Relaxed structures from a DFT study of a free-standing 1.16 nm thick (100) film of Mo3Si (Pm-3n); 9 atomic layers, both faces Mo/Si-terminated

They can include metastable forms, forms that only their symmetry keeps from distorting, and reference structures, such as a clean host or a free molecule. Many lattices were held, and may come from another functional.

A film (14 Mo and 5 Si atoms), relaxed in PBEsol:
19
Lattice="4.8891 0 0 0 4.8891 0 0 0 24.8" pbc="T T F"
Si 2.445 2.445 7.643
Mo 1.245 0 7.771
Mo 3.644 0 7.771
Mo 0 2.445 8.598
Si 0 0 10.019
Mo 2.445 1.233 10.036
Mo 2.445 3.656 10.036
Mo 0 2.445 11.119
Mo 1.215 0 12.4
Mo 3.674 0 12.4
Si 2.445 2.445 12.4
Mo 0 2.445 13.681
Si 0 0 14.781
Mo 2.445 1.233 14.764
Mo 2.445 3.656 14.764
Mo 0 2.445 16.202
Mo 1.245 0 17.029
Mo 3.644 0 17.029
Si 2.445 2.445 17.157

A film (14 Mo and 5 Si atoms), relaxed in r2SCAN:
19
Lattice="4.8891 0 0 0 4.8891 0 0 0 24.8" pbc="T T F"
Si 2.445 2.445 7.601
Mo 1.243 0 7.723
Mo 3.646 0 7.723
Mo 0 2.445 8.567
Si 0 0 9.994
Mo 2.445 1.233 10.013
Mo 2.445 3.656 10.013
Mo 0 2.445 11.104
Mo 1.215 0 12.4
Mo 3.674 0 12.4
Si 2.445 2.445 12.4
Mo 0 2.445 13.696
Si 0 0 14.806
Mo 2.445 1.233 14.787
Mo 2.445 3.656 14.787
Mo 0 2.445 16.233
Mo 1.243 0 17.077
Mo 3.646 0 17.077
Si 2.445 2.445 17.199
